According to r²SCAN+rVV10 with HSE06 band edges, a film of CsCl-type YAg (111) on cubic Si (111) (remark: this method failed a lab check: a barrier's change between two metals on one substrate) has a ΦBn of 0.212 eV and a ΦBp of 0.904 eV.
According to r²SCAN+rVV10, Fd-3m LaPt2(111) on Pm-3m HfIr3(111) has an interfacial work of separation of 4.06 J/m^2, a minimum distance across the interface d_min of 2.68 angstrom and a contact potential difference of -1.03 eV.
At the HSE06+SOC level, the GaAsSb (Sb fraction 0.8125)/GaSb interface, coherently strained to (001)-oriented GaAs₀.₁₈₇₅Sb₀.₈₁₂₅ shows a conduction band step from GaAs₀.₁₈₇₅Sb₀.₈₁₂₅ to GaSb of 0.257 eV, a valence band step from GaSb to GaAs₀.₁₈₇₅Sb₀.₈₁₂₅ of -0.144 eV, a calculated band gap of GaAs₀.₁₈₇₅Sb₀.₈₁₂₅ of 0.549 eV and a calculated band gap of GaSb of 0.662 eV.
At the r²SCAN+rVV10 level, cubic RuSe₂ (100) covered by hexagonal InN (112̄0) shows an interfacial work of separation of 1.96 J/m^2, a minimum distance across the interface d_min of 2.31 angstrom and an interface dipole Δ of -0.274 eV.
According to r²SCAN+rVV10, cubic Cu₃TaS₄ (110) covered by monoclinic SrBi₂O₄ (100) has an interfacial work of separation of 0.507 J/m^2, a minimum distance across the interface d_min of 1.96 angstrom and an interface dipole Δ of -1.26 eV.
According to r²SCAN+rVV10 with HSE06 band edges, P63/mmc Na3P(0001) on Fm-3m CaSe(100) has a valence band step from CaSe to Na₃P of 1.02 eV and a conduction band step from CaSe to Na₃P of -0.668 eV.
According to r²SCAN+rVV10, bilayer Bi2Te2Se (remark: this method failed a lab check: work of separation) has a work of adhesion of 0.292 J/m^2.
According to r²SCAN+rVV10 with HSE06 band edges, Pnma LaGaO3(110) on R-3c Ga2O3(01-12) has a valence band step from Ga₂O₃ to LaGaO₃ of 0.0534 eV and a conduction band step from Ga₂O₃ to LaGaO₃ of 0.923 eV.